Calculated properties

* Ba2Nd2Zn2H (I-4): r2SCAN+rVV10 E_form -0.27 eV/atom